Compound & Method & Shortest interfacial contact distance [Å] & Dipole-induced potential shift at the interface [eV] \\
\hline
Pt$_2$Si(112) (I4/mmm)/Ga$_2$AsP(100) (P$\bar{4}$m2) [zincblende (110)] interface & r2SCAN+rVV10 & 2.34 & 0.80 \\
NbN(100) (Fm$\bar{3}$m)/HoNiSb(100) (F$\bar{4}$3m) interface & r2SCAN+rVV10 & 1.84 & -0.44 \\